{"formula": "spinel cadmium aluminum selenide", "xc": "a calculation of effective masses (r²SCAN on HSE06's structure, without spin-orbit coupling)", "hole mass in the lightest direction [mₑ]": 0.64, "hole mass in the heaviest direction [mₑ]": 0.64, "holes' distance to the next band at their edge [eV]": 0.55, "electrons' least distance to the next band, among the states near their edge [eV]": 0.16, "holes' least distance to the next band, among the states near their edge [eV]": 0.00, "mean mass of the heavier carrier in r2SCAN [mₑ]": 0.64}
{"formula": "Cd3TeO6", "sg": "R3", "xc": "a calculation of effective masses (r²SCAN on HSE06's structure, without spin-orbit coupling)", "hole mass in the lightest direction [mₑ]": 2.75, "hole mass in the heaviest direction [mₑ]": 5.13, "holes' distance to the next band at their edge [eV]": 0.15, "electrons' least distance to the next band, among the states near their edge [eV]": 4.18, "holes' least distance to the next band, among the states near their edge [eV]": 0.00}
{"formula": "chalcopyrite zinc silicon diphosphide", "sg": "I-42d", "experiment": "hole mass 0.4 m_e (300 K, Hall effect)", "xc": "a calculation of effective masses (r²SCAN on HSE06's structure, without spin-orbit coupling)", "hole mass in the lightest direction [mₑ]": 0.41, "hole mass in the heaviest direction [mₑ]": 0.50, "holes' distance to the next band at their edge [eV]": 0.15, "electrons' least distance to the next band, among the states near their edge [eV]": 0.40, "holes' least distance to the next band, among the states near their edge [eV]": 0.08, "mean mass of the heavier carrier in r2SCAN [mₑ]": 0.47}
{"formula": "pyrochlore Mn2In2O7", "xc": "r²SCAN", "hole mass in the lightest direction [mₑ]": 3.36, "hole mass in the heaviest direction [mₑ]": 3.36, "density-of-states mass of the holes [mₑ]": 4.19, "holes' distance to the next band at their edge [eV]": 0.00, "holes' least distance to the next band, among the states near their edge [eV]": 0.00, "distance from the holes' edge to the other spin's [eV]": 0.11}
{"formula": "Mg4ZnO5", "sg": "I4/mmm", "xc": "a calculation of effective masses (r²SCAN on HSE06's structure, without spin-orbit coupling)", "hole mass in the lightest direction [mₑ]": 0.58, "holes' distance to the next band at their edge [eV]": 0.73, "electrons' least distance to the next band, among the states near their edge [eV]": 2.36, "holes' least distance to the next band, among the states near their edge [eV]": 0.59}
{"formula": "Tl2CuNbSe4", "sg": "C2", "xc": "a calculation of effective masses (r²SCAN on HSE06's structure, without spin-orbit coupling)", "hole mass in the lightest direction [mₑ]": 1.11, "hole mass in the heaviest direction [mₑ]": 4.77, "holes' distance to the next band at their edge [eV]": 0.39, "electrons' least distance to the next band, among the states near their edge [eV]": 0.49, "holes' least distance to the next band, among the states near their edge [eV]": 0.25, "mean mass of the heavier carrier in r2SCAN [mₑ]": 1.54}
{"formula": "I-copper tungsten selenide", "xc": "a calculation of effective masses (r²SCAN on HSE06+D3's structure, without spin-orbit coupling)", "hole mass in the lightest direction [mₑ]": 0.84, "hole mass in the heaviest direction [mₑ]": 1.13, "holes' distance to the next band at their edge [eV]": 0.10, "electrons' least distance to the next band, among the states near their edge [eV]": 0.00, "holes' least distance to the next band, among the states near their edge [eV]": 0.01}
{"formula": "Ba2BiTaO6", "sg": "R-3", "xc": "a calculation of effective masses (r²SCAN on HSE06's structure, without spin-orbit coupling)", "hole mass in the lightest direction [mₑ]": 0.41, "hole mass in the heaviest direction [mₑ]": 0.54, "holes' distance to the next band at their edge [eV]": 1.93, "electrons' least distance to the next band, among the states near their edge [eV]": 0.36, "holes' least distance to the next band, among the states near their edge [eV]": 1.50, "distance from the electrons' edge to the other spin's [eV]": 0.00}